Q: What does LDA give for In3GaAl4Sb7As (Pm, No. 6) (remark: doubtful: it includes the strain energy of another functional's geometry)?
A: The In3GaAl4Sb8–In3GaAl4As8 mixing energy (Pm endmembers as reference) is 5.501 meV per atom.